Calculated properties

## a-Si3N4 surface bearing 4.3 NH2 groups and 4.3 NH groups per nm², reaction Mo(cht)(CO)3 → Mo(cht)(CO)2* + CO (Mo(cht)(CO)3 = tricarbonyl(cycloheptatriene)molybdenum) at a full inhibitor layer of acetic acid (bound by AcOH + NH2* → C2H3O2* + NH3; 4.3 per nm²), less one molecule per cell,, 1.16 nm² supercell, gas pressure 10 Pa
transition-state theory on rev-vdW-DF2//r2SCAN+rVV10 results
remark: not checked against measurements; its edge-sharing tetrahedra may be unusually reactive; one patch of a glass that a learned potential made; the slab has a lower form; with estimated vibrations
log10 of the forward rate constant from the adsorbed state (s⁻¹) at 250 °C: -4.8

## a-Al2O3 slab with 7.2 surface OH per nm², reaction O-H* + Ru(tmm)(CO)3 → O-Ru(CO)3(tmm·H)* (Ru(tmm)(CO)3 = tricarbonyl(trimethylenemethane)ruthenium) at a full inhibitor layer of ethanol (bound by EtOH + OH* → C2H5O* + H2O; 5.4 per nm²), less one molecule per cell,, 1.11 nm² supercell, gas pressure 10 Pa
transition-state theory on optB88-vdW//r2SCAN+rVV10 results
remark: not checked against measurements; one patch of a glass that a learned potential made; the slab has a lower form; with estimated vibrations
log10 of the forward rate constant from the adsorbed state (s⁻¹) at 250 °C: -13.8

## a-SiO2 slab with 4.1 surface OH per nm², reaction O-[C4H12NSi]* + Ru(EtCp)2 → O-Ru(EtCp)* + [C4H12NSi]EtCp (Ru(EtCp)2 = bis(ethylcyclopentadienyl)ruthenium) at a full inhibitor layer of bis(dimethylamino)dimethylsilane (bound by SiMe2(NMe2)2 + H* → SiC4H12N* + C2H7N; 2.1 per nm²), less one molecule per cell,, 1.45 nm² supercell, gas pressure 10 Pa
transition-state theory on optB88-vdW//r2SCAN+rVV10 results
remark: not checked against measurements; a higher saddle may lie on the way; an unconfirmed saddle; one patch of a glass that a learned potential made; the reference layer relaxed to a lower form; the slab has a lower form; with estimated vibrations
log10 of the forward rate constant from the adsorbed state (s⁻¹) at 250 °C: -26.7

## a-HfO2 slab with 6.7 surface OH per nm², reaction triazole → C2H2N3* + H* (by N-H scission; triazole = 1,2,4-triazole), 1.19 nm² supercell, gas pressure 10 Pa
transition-state theory on HSE06-D3(BJ)//r2SCAN+rVV10 results
remark: r2SCAN+rVV10 missed its lab check on sticking probabilities; one patch of a glass that a learned potential made; with estimated vibrations
log10 of the forward rate constant from the adsorbed state (s⁻¹) at 250 °C: 9.6

## bare Ru(0001), reaction Hf(NEtMe)4 → Hf(NEtMe)3* + NEtMe* (Hf(NEtMe)4 = tetrakis(ethylmethylamido)hafnium) at a full inhibitor layer of bis(dimethylamino)dimethylsilane (bound by SiMe2(NMe2)2 → SiC6H17N2* + ½ H2; 1.9 per nm²), 1.57 nm² cell, gas at 10 Pa
transition-state theory on rev-vdW-DF2//r2SCAN+rVV10 results
remark: not checked against measurements; an unconfirmed saddle; the inhibitors move aside, over an unknown barrier; with estimated vibrations
log10 of the forward rate constant from the adsorbed state (s⁻¹) at 250 °C: -20.8